Calculated properties

amorphous Ta₂O₅ with a surface OH density of 4.7 nm⁻², N atom (in C8H26HfN4; bonded to 2 C and Hf; one of 2 alike) of reacted Hf(NMe2)4 (turned into C8H26HfN4 (with H2 from the slab, on O)), θ = 0.79 nm⁻² | HSE06 ΔSCF on r2SCAN+rVV10 geometries (remark: not checked against measurements; one small patch, and a learned potential made the glass; the surface is metastable, as it has a lower form; other products may be lower) | N 1s binding energy shift relative to N bonded to 2 C and one Hf in gas-phase TDMAH -0.23 eV
diamond cubic elemental silicon, substitutional tin impurity complexed with a substitutional sulfur impurity, most favourable atomic arrangement for each defect charge | HSE | ΔV_rel (q = +1, EF = EV) 10.8 Å³ | relaxation volume ΔV_rel of the +1 charge state, Fermi energy at the conduction band edge 7.9 Å³ | rate of change of the formation energy with equibiaxial tensile strain in (001), charge +1, Fermi level at the top of the valence band -83 meV/% | strain derivative of the defect formation energy for uniaxial stress along [110] (tensile strain positive), charge state +1, EF at the VBM, minimum over defect orientations -47 meV/% | max ∂E_form/∂ε for [110] uniaxial stress, tension positive, maximum taken over orientations, charge state q = +1, εF = VBM -31 meV/%